DFT results

LaNbRh2Bi2 (space group No. 31) / r2SCAN / electron effective mass 0.62 m_e
TaNbCrFe (space group No. 216) / r2SCAN / states at Fermi level with spin-orbit coupling 0.39 per eV per atom / cohesive energy with spin-orbit coupling 5.43 eV/atom